Simulation summary

Q: What does HSE06 hybrid DFT give for Zr4Si2CN (P-3m1) (-1.5% biaxial strain in the (0001) plane)?
A: The computed band gap is 0.00 eV.

Q: What does PET-OMat-S (machine-learned potential) give for PtZn3 (P4/mmm)?
A: The elastic constant C44 is 30.09 GPa, the Poisson's ratio (Hill average) is 0.397, the longitudinal speed of sound in a polycrystal is 3.344 km/s, the transverse speed of sound in a polycrystal is 1.382 km/s and the elastic Debye temperature is 189.0 K.